V_O in low-density a-InGaZnO4 (5.53 g/cm³), mean over samples, Fermi level at the conduction band minimum, against ½O2 by DD-PBE0 (remark: a learned potential made the glass; not checked against measurements) -> lowest defect formation energy over all sites, charge state +2 3.45 eV, lowest defect formation energy over all sites, charge state 0 2.54 eV
an O vacancy in amorphous In-Ga-Zn oxide (In:Ga:Zn = 5:1:6), 162-atom sample no. 7, Fermi level at the conduction band minimum, against ½O2 by r2SCAN (remark: a learned potential made the glass; not checked against measurements) -> lowest defect formation energy over all sites, charge state 0 2.59 eV
interstitial H in amorphous In-Ga-Zn oxide (In:Ga:Zn = 3:1:1), 168-atom sample no. 1, Fermi level at the conduction band minimum, against ½H2 by HISS (remark: a learned potential made the glass; not checked against measurements; includes a lasting rearrangement of the glass) -> formation energy of a hydroxyl with two nearby trapped electrons at the most stable site in charge state -1 -0.46 eV
interstitial H in amorphous In2O3, 180-atom sample no. 7, Fermi level at the conduction band minimum, against ½H2 by DD-PBE0 (remark: a learned potential made the glass; not checked against measurements) -> energy of formation at the most favourable site (charge -1, only the hydride included at -1) 0.95 eV
interstitial H in amorphous In-Zn oxide (In:Zn = 5:1), 174-atom sample no. 1, Fermi level at the conduction band minimum, against ½H2 by r2SCAN (remark: a learned potential made the glass; not checked against measurements; the trap may ionise in a larger cell; includes a lasting rearrangement of the glass) -> formation energy of a hydroxyl with two nearby trapped electrons at the most stable site in charge state -1 0.27 eV
interstitial H in amorphous In-Ga oxide (In:Ga = 3:1), 180-atom sample no. 1, Fermi level at the conduction band minimum, against ½H2 by DD-PBE0 (remark: a learned potential made the glass; not checked against measurements) -> lowest defect formation energy over all sites, charge state +1 -1.04 eV, energy of formation at the most favourable site (charge -1, only the hydride included at -1) 0.45 eV
H_i in a-Ga-Zn-O (Ga:Zn = 5:1), 174-atom sample no. 7, Fermi level at the conduction band minimum, against ½H2 by HSE06 (remark: a learned potential made the glass; not checked against measurements) -> lowest defect formation energy over all sites, charge state +1 -0.05 eV, energy of formation at the most favourable site (charge -1, only the hydride included at -1) 0.54 eV
H_i in a-Ga-Zn-O (Ga:Zn = 2:1), 168-atom sample no. 8, Fermi level at the conduction band minimum, against ½H2 by DD-PBE0 (remark: a learned potential made the glass; not checked against measurements) -> lowest defect formation energy over all sites, charge state +1 0.32 eV, energy of formation at the most favourable site (charge -1, only the hydride included at -1) -0.54 eV